Computed values

Task: estimate the rev-vdW-DF2 result for the reaction Mo((CH3)3CN)2(N(CH3)2)2* → Mo((CH3)3CN)2(N(CH3)2)* + N(CH3)2* on Mo(110) precovered with 5.7 CH3 per nm² (1.75 nm² cell) (remark: this method missed its lab check on clean surfaces' barriers; the saddle has no imaginary mode on a rigid slab; getting through the layer probably has a higher barrier).
Answer: intrinsic activation energy of the surface step, from the adsorbed reactant 0.56 eV and transition-state energy referenced to the vapor-phase reactant -0.27 eV

Q: What does optB88-vdW//rev-vdW-DF2 give for the reaction H2O* → OH* + H* on Ir(211) precovered with 1.6 acac per nm² (1.82 nm² cell, acac: acetylacetonate) (remark: the same calculation in rev-vdW-DF2 missed its lab check on clean surfaces' barriers; the layer rearranges into a lower form than its reference; the layer has a lower arrangement that the search missed; counts from the reactant's rearranged layer; the top may be too high, as its layer is in a higher form than the reactant's; the search may have missed a lower arrangement of the layer)?
A: The intrinsic activation energy of the surface step, from the adsorbed reactant is 0.80 eV.

Q: What does optB88-vdW//rev-vdW-DF2 give for the surface reaction Si3H8(ads) → SiH3SiH2SiH2(ads) + H(ads) on Ni/Si-terminated NiSi(111) initially covered with CH2CHCH2 at 1.7 per nm² (slab area 1.16 × 10⁻¹⁴ cm² per cell) (remark: the same calculation in rev-vdW-DF2 missed its lab check on clean surfaces' barriers; the saddle has no imaginary mode on a rigid slab; the saddle is mainly another motion than the bond's breaking)?
A: The intrinsic activation energy of the surface step, from the adsorbed reactant is 0.16 eV and the reverse activation barrier from the separately adsorbed products is 1.36 eV.

Q: What does optB88-vdW//rev-vdW-DF2 give for the reaction Rh(acac)(cod)* → Rh(cyclo[CH2CH2CHCHCH2CHCHCH])(acac)* + H* on Rh(211) precovered with 7.9 NH per nm² (1.78 nm² cell, acac: acetylacetonate, cod: 1,5-cyclooctadiene) (remark: the same calculation in rev-vdW-DF2 missed its lab check on clean surfaces' barriers; the surface itself rearranges)?
A: The intrinsic activation energy of the surface step, from the adsorbed reactant is 1.40 eV.

Task: estimate the r2SCAN+rVV10//rev-vdW-DF2 result for the reaction Ru(CH2CHCHCH2)(CO)3* → Ru(CH2CHCHCH)(CO)3* + H* on Ru(0001) precovered with 7.5 CO per nm² (1.59 nm² cell) (remark: the same calculation in rev-vdW-DF2 missed its lab check on clean surfaces' barriers).
Answer: intrinsic activation energy of the surface step, from the adsorbed reactant 0.91 eV and transition-state energy referenced to the vapor-phase reactant -2.82 eV

Task: estimate the RPBE//rev-vdW-DF2 result for the reaction Al(CH3)2* → Al(CH3)* + CH3* on Al-terminated NiAl(100).
Answer: intrinsic activation energy of the surface step, from the adsorbed reactant 0.07 eV

Q: What does optB88-vdW//rev-vdW-DF2 give for H(Me-amd)(ads) → Me-amd(ads) + H(ads) on RuAl(110) with mixed Al/Ru termination (HMe-amd: N,N'-dimethylacetamidine, Me-amd: N,N'-dimethylacetamidinate) (remark: the same calculation in rev-vdW-DF2 missed its lab check)?
A: The intrinsic activation energy of the surface step, from the adsorbed reactant is 0.88 eV and the transition-state energy referenced to the vapor-phase reactant is -1.15 eV.

Task: estimate the r2SCAN+rVV10//rev-vdW-DF2 result for splitting of chemisorbed CH3 into adsorbed CH2 and a hydrogen adatom on Al-terminated Ni2Al3(10-11) (remark: the same calculation in rev-vdW-DF2 missed its lab check).
Answer: intrinsic activation energy of the surface step, from the adsorbed reactant 1.56 eV

Task: estimate the rev-vdW-DF2 result for the reaction Cu(Me-amd)* → Cu* + Me-amd* on Al-terminated θ-CuAl2(001) precovered with 6.2 C2H5 per nm² (1.46 nm² cell, Me-amd: N,N'-dimethylacetamidinate) (remark: this method missed its lab check on clean surfaces' barriers; the surface itself rearranges; the layer rearranges into a higher form than its reference, and a lower one may exist; the layer has a lower arrangement that the search missed; the barrier may be far too high, as the path may not begin at the reactant's lowest pose; the saddle has no imaginary mode on a rigid slab).
Answer: intrinsic activation energy of the surface step, from the adsorbed reactant 0.38 eV